{"compound": "BaIn2", "space_group": "Imma", "method": "phonons alone in r²SCAN, at 300 K", "conduction-electron mean free path at 300 K calculated with r2SCAN plus any correction for spin-orbit interaction [nm]": 14.4, "intrinsic (phonon-limited) resistivity ρe-ph at T = 300 K (r²SCAN plus SOC correction, if any) [micro-ohm cm]": 44.89}
{"compound": "B4 MgSe", "method": "r²SCAN+rVV10", "D_calc [g cm⁻³]": 3.30, "decomposition energy (negative if stable) [meV atom⁻¹]": 14, "energy of cohesion [eV atom⁻¹]": 3.71, "measured": "MgSe (phase not stated): cohesive energy = 662 kJ/mol (heats of formation); MgSe (rock salt, Fm-3m): density = 4.21 g/cm³"}
{"compound": "ordered Ta0.5Nb0.5ON (100) surface", "space_group": "P21, #4", "method": "r²SCAN", "E_surf [J/m²]": 1.43}
{"compound": "Zn4Sn2O10 (101) surface", "space_group": "Imm2, #44", "method": "r²SCAN", "E_surf [J/m²]": 0.65}
{"compound": "Zn3Mn3As4O16", "space_group": "P21/c, #14", "method": "r²SCAN+U", "maximum on-site magnetic moment [μB]": 4.18, "magnetization [T]": 0.00, "energy of the lowest non-ferromagnetic order relative to the ferromagnetic state [meV per magnetic atom]": -6}
{"compound": "BaIr2Ga2", "space_group": "P4/nmm", "method": "r²SCAN", "K0 [GPa]": 106}
{"compound": "WC-type HfS (0001) surface", "space_group": "P-6m2, #187", "method": "r²SCAN+rVV10", "E_surf [J/m²]": 2.05}
{"compound": "Cu2AgAsTe4", "space_group": "I-4, #82", "system": "temperature: 300", "method": "Boltzmann equation in r²SCAN+rVV10", "mean fractional phonon linewidth ⟨Γ/ω⟩ at T = 300 K from vdW-corrected r²SCAN [%]": 2.5, "relative coherence contribution to the lattice thermal conductivity at 300 K (BTE, r2SCAN) [%]": 4.15}